Simulation summary

formula; symmetry; method; total magnetic moment per atom [μB per atom]
HfTa3C4; No. 166; r2SCAN meta-GGA; 0.00